DFT results

formula	space group	system	functional	remark	result
VCrSe$_3$	P2$_1$/m	-	r2SCAN + spin-orbit coupling	-	orbital moments (spins along b, Cr) 0.003 μB; orbital moments (spins along [0.94 0 1], Cr) 0.003 μB; orbital moments (spins along [0.94 0 1], V) -0.015 μB
hexagonal GaTe	P63/mmc	-	HSE06 + spin-orbit coupling	-	undoped Seebeck coefficient (900 K) -71 μV/K
Ba2SrSbO6	Fm-3m	-	HSE06	-	sizes of the largest moments within atomic spheres (O) 0.18 μB
AuPt$_6$Ni	P4/mmm	197Au Mössbauer spectrum	r²SCAN	-	quadrupole splitting (Au) 0.24 mm/s; field gradient Vzz (Au) 2.24 ×10²¹ V/m²; field gradient's asymmetry (Au) 0.00
AuTa$_3$	P4/mmm	-	r²SCAN	-	field gradient Vzz (Au) -16.3 ×10²¹ V/m²; field gradient's asymmetry (Au) 0.00; quadrupole coupling size (Au) 215 MHz; highest NQR line (Au) 108 MHz
C$_{18}$H$_{22}$Br$_4$Hg$_2$S$_2$	P$\bar{1}$	-	r2SCAN+rVV10	-	field gradient Vzz (Hg) 28.0 ×10²¹ V/m²; field gradient's asymmetry (Hg) 0.79; quadrupole coupling size (Hg) 262 MHz; highest NQR line (Hg) 144 MHz
PtPdTa	Ama2	-	r²SCAN	-	field gradient Vzz (Pt) -17.5 ×10²¹ V/m²; field gradient's asymmetry (Pt) 0.01
VPtTe$_4$	C2/m	-	r2SCAN+rVV10	-	field gradient Vzz (Pt) -6.59 ×10²¹ V/m²; field gradient's asymmetry (Pt) 0.56
MnSe$_2$ (manganese diselenide)	R$\bar{3}$m	-	r2SCAN + spin-orbit coupling	-	magnetic anisotropy constant 1.07 MJ/m³; magnetic anisotropy energy 0.43 meV per magnetic atom; magnetic anisotropy field 5.0 T; magnetic hardness parameter 2.14; bound on the energy product 59 kJ/m³
Ba$_3$SiO$_5$ (tribarium silicate)	I4/mcm	C$_{O}$, position 16l, fractional coordinates 0.13, 0.63, 0.34, optimal growth conditions for incorporating the defect	r2SCAN with HSE06 band edges	-	formation energy with Fermi level at valence band top (charge +1) 1.82 eV
Zn$_4$AuCa$_2$Ge$_3$	P$\bar{4}$m2	197Au Mössbauer spectrum	r²SCAN	-	quadrupole splitting (Au) -1.61 mm/s; field gradient Vzz (Au) -15.2 ×10²¹ V/m²; field gradient's asymmetry (Au) 0.00
Ir$_2$Lu$_5$	C2/c	-	r²SCAN	-	field gradient Vzz (Ir) 17.8 ×10²¹ V/m²; field gradient's asymmetry (Ir) 0.59; quadrupole coupling size (Ir) 352 MHz; highest NQR line (Ir) 186 MHz
Pb$_3$Au$_2$Ca$_3$	P$\bar{6}$2m	-	r²SCAN	-	quadrupole coupling size (Au) 429 MHz; highest NQR line (Au) 214 MHz; field gradient's asymmetry (Pb) 0.12
Sc2AuGa	P4/mmm	197Au Mössbauer spectrum	r²SCAN	-	quadrupole splitting (Au) 0.18 mm/s; field gradient Vzz (Au) 1.66 ×10²¹ V/m²; field gradient's asymmetry (Au) 0.00
Sn$_2$MgO$_3$	Pnma	Sn$_{Mg}$	r2SCAN with HSE06 band edges	-	transition level below conduction band (0/-2) 0.01 eV
OsSi$_2$ (osmium disilicide)	C2/m	-	r²SCAN	-	field gradient Vzz (Os) -28.0 ×10²¹ V/m²; field gradient's asymmetry (Os) 0.93; quadrupole coupling size (Os) 581 MHz; highest NQR line (Os) 330 MHz
GaMn$_2$V$_2$	I4mm	-	r2SCAN + spin-orbit coupling	-	magnetic anisotropy constant -0.18 MJ/m³; magnetic anisotropy energy -0.020 meV per magnetic atom
AuYCa$_2$	P4mm	-	r²SCAN	-	field gradient Vzz (Au) -4.46 ×10²¹ V/m²; field gradient's asymmetry (Au) 0.00; quadrupole coupling size (Au) 59.0 MHz; highest NQR line (Au) 29.5 MHz
Ba$_3$ZnNb$_2$O$_9$ (barium zinc niobate)	P$\bar{3}$m1	Ba$_{Zn}$, at the allowed chemical potentials that minimize its formation energy	r2SCAN with HSE06 band edges	-	formation energy with Fermi level in mid gap 2.89 eV
MnSbS$_2$	R$\bar{3}$m	-	r2SCAN + spin-orbit coupling	-	orbital moments (spins along c, Mn) 0.003 μB; orbital moments (spins along a, Mn) 0.004 μB
Au$_2$RhBa$_8$	C2/m	-	r2SCAN+rVV10	-	states at the Fermi level per eV per atom of its element (Ba 5d) 0.76; states at the Fermi level per eV per atom of its element (Rh 4d) 0.12; states at the Fermi level per eV per atom of its element (Au 5d) 0.033
Rh3Pd2B2	C2/m	-	r²SCAN	-	elastic constant (C15) -0.5 GPa; elastic constant (C25) -4.3 GPa; elastic constant (C35) -10.4 GPa
MoV$_2$Te$_6$	C2/m	-	r²SCAN	-	Curie Weiss temperature -102 K
ferroelectric orthorhombic hafnia	-	vanadium incorporated on the hafnium sublattice	r2SCAN with HSE06 band edges	further charges may be stable	zero phonon line (electron capture at charge 0) 3.32 eV; relaxation energy (electron capture at charge 0) 1.35 eV; mean phonon energy (electron capture at charge 0) 68 meV; lower bound on the Huang Rhys factor (electron capture at charge 0) 19.9; classical barrier to nonradiative capture (electron capture at charge 0) 0.73 eV; emission peak if radiative (electron capture at charge 0) 1.98 eV